DFT results

According to r²SCAN+rVV10, a C atom (bonded to H, C and N; C-C 1.36 Å, C-N 1.37 Å) of intact adsorbed imidazole on Ru(0001) with a quarter monolayer of atomic oxygen adsorbed at hcp hollows in a (2×2) arrangement (surface coverage 0.99 nm⁻²) has a r(C-H) of 1.08 Å and a height along the surface normal, measured from the adsorbate-free slab's topmost heavy atom of 3.2 Å.
At the r²SCAN+rVV10 level, a C atom (in C7H12NOZr; bonded to 3 H and N; one of 2 alike) of the adsorbed product of the step O-Zr(C5H5)(NMe2)2* + H2O → O-Zr(C5H5)(NMe2)(OH)* + HNMe2 (earlier: ZrCp(NMe2)3 binds at O-H and loses NMe2 as HNMe2) on ZrO2(-111) (monoclinic, hydroxylated, bridging OH at 4.5 nm⁻²) (surface coverage 0.75 nm⁻²) (remark: the product may have lower forms) shows a r(C-H) of 1.10 Å, a r(C-N) of 1.47 Å and a height along the surface normal, measured from the adsorbate-free slab's topmost heavy atom of 1.4 Å.
According to r²SCAN+rVV10, a C atom (in C6H10; bonded to 3 H and C; one of 2 alike) of reacted 3-hexyne (turned into C6H10Cl (with Cl from the slab, on Si)) on Si(100)-(2×1), with one Cl on each dimer atom (coverage 0.85 per nm²) (remark: other products may be lower) has a r(C-H) of 1.09 Å, a length of the C–C bond of 1.53 Å and a height along the surface normal, measured from the adsorbate-free slab's topmost heavy atom of 2.0 Å.
At the r²SCAN+rVV10 level, a C atom (bonded to 2 H, C and Zn; one of 2 alike) of intact adsorbed ZnEt2 on β-Si3N4(0001) surface with 6.0 NH2 and 6.0 NH groups per nm² (surface coverage 0.67 nm⁻²) shows a r(C-H) of 1.10 Å, a length of the C–C bond of 1.54 Å, a r(C-Zn) of 1.97 Å and a height along the surface normal, measured from the adsorbate-free slab's topmost heavy atom of 2.4 Å.
According to r²SCAN+rVV10, a C atom (bonded to H, 2 C and Ni; one of 2 alike) of intact adsorbed NiCp2 on clean RuAl(110) slab (surface coverage 1.00 nm⁻²) (remark: partly dissociated, with a bond stretched by over 18%) has a r(C-H) of 1.09 Å, a smallest bond length d(C–C) of 1.43 Å, a maximum C–C bond length of 1.45 Å, a r(C-Ni) of 2.01 Å and a height along the surface normal, measured from the adsorbate-free slab's topmost heavy atom of 3.3 Å.
According to r²SCAN+rVV10, a C atom (bonded to 3 H and Si; one of 3 alike) of gaseous hydroxytrimethylsilane (SiMe3(OH)) (molecule in isolation) has a r(C-H) of 1.09 Å and a r(C-Si) of 1.87 Å.
At the r²SCAN+rVV10 level, a C atom (bonded to 3 H and C; C-C 1.48 Å) of intact adsorbed acetone on amorphous SiO2 after drying, with 1.4 free OH/nm² and exposed, strained Si centers (surface coverage 0.69 nm⁻²) (remark: one small patch, and a learned potential made the glass; the surface is metastable, as it has a lower form; at best metastable, as a reacted form is lower) shows a r(C-H) of 1.09 Å and a height along the surface normal, measured from the adsorbate-free slab's topmost heavy atom of 2.2 Å.
At the r²SCAN+rVV10 level, a C atom (bonded to H, O and 2 C) of gaseous isopropoxodimethylaluminium (AlMe2(OiPr)) (molecule in isolation) shows a r(C-H) of 1.10 Å, a r(C-O) of 1.42 Å and a length of the C–C bond of 1.52 Å.
According to r²SCAN+rVV10, a C atom (in C4H10AlO; bonded to H, O and 2 C) of reacted AlMe2(OiPr) (split into C4H10AlO (on W) and CH3 (on W)) on bare W(110) slab (surface coverage 0.88 nm⁻²) (remark: other products may be lower) has a r(C-H) of 1.10 Å, a r(C-O) of 1.45 Å, a length of the C–C bond of 1.51 Å and a height along the surface normal, measured from the adsorbate-free slab's topmost heavy atom of 3.4 Å.
According to r²SCAN+rVV10, a C atom (bonded to H and 2 C; C-C 1.39 to 1.40 Å; one of 2 alike) of gaseous benzenethiol (PhSH) (molecule in isolation) has a r(C-H) of 1.08 Å.
According to r²SCAN+rVV10, a C atom (in C9H9O3Ru; bonded to 2 H, C and Ru; C-C 1.44 Å, C-Ru 2.20 Å) of the adsorbed product of the step Ru(dmbd)(CO)3 → C9H9O3Ru* + H* (Ru(dmbd)(CO)3 dissociates at a C-H bond of one of the diene's methyls; dmbd = 2,3-dimethylbutadiene) on bare Pt(111) slab (surface coverage 0.94 nm⁻²) (remark: the program warned about the relaxation's electronic state; the product may have lower forms) has a r(C-H) of 1.09 Å and a height along the surface normal, measured from the adsorbate-free slab's topmost heavy atom of 3.3 Å.
According to r²SCAN+rVV10, a C atom (bonded to 3 H and N) of intact adsorbed MeNH2 on amorphous Al2O3 with 7.2 OH per nm² (coverage 0.90 per nm²) (remark: one small patch, and a learned potential made the glass; the surface is metastable, as it has a lower form) has a r(C-H) of 1.09 Å, a r(C-N) of 1.48 Å and a height along the surface normal, measured from the adsorbate-free slab's topmost heavy atom of 0.6 Å.